First-principles data

crystal & case & method & remark & Hirshfeld moment of Cr [μB] & net spin moment [μB] \\
\hline
single Cr atom on free-standing graphene with a divacancy co-doped by N and O alternating over its 4 rim sites & where it lands & r2SCAN+rVV10 & the spin state depends on the k-mesh & 3.55 & 4 \\